Computed values

Crystal & Symmetry & System & Method & IP [eV] \\
\hline
zinc-blende SnC & F-43m & (110) surface, 8.9 Å film, hydrogen-capped & r²SCAN & 4.7 \\
ordered AlP0.6As0.4 & - & slab model of the (100) surface, about 8 Å thick ({110} on the underlying cubic axes) & PBEsol & 5.6 \\
GaAl4P5 & R3m & (11-20) surface, 7.7 Å film & LDA & 5.8 \\
Al4GeO8 & C2/m & (001) surface, 15.1 Å film & r²SCAN & 6.9 \\